DFT results

- BiSb3Se6, sheet, +1.5% biaxial strain in its plane: revPBE valence band maximum below the vacuum level 5.44 eV
- La2CaSnO6 (R-3, #148): SevenNet-l3i5 (machine-learned potential) average volume per atom 15.0 Å³ per atom
- InGa3N3As (P3m1): HSE theoretical Eg 0.00 eV
- Ag6InSn (P4/mmm), -4.5% biaxial strain in the (001) plane, other dimensions held: GGA-PBEsol (remark: doubtful) elastic strain energy 56.17 meV atom⁻¹
- LuInGa2O6 (R3, #146), (0001) biaxial strain, ε = -0.8%: GGA-PBEsol conduction-band effective mass 0.26 m_e
- Ru4CSi3 (R3, #146): PET-OMAD-S (machine-learned potential) average volume per atom 12.3 Å³ per atom
- Na6ZnSn2 (C2/m, #12), (010) biaxial strain, ε = -1.6%: GGA-PBEsol theoretical Eg 0.00 eV
- Ge2SiN4 (P21/m, #11), +1.5% biaxial strain parallel to (001), zero out-of-plane strain: GGA-PBEsol elastic strain energy 7.441 meV atom⁻¹, mean in-plane stress (negative in compression) 6.854 GPa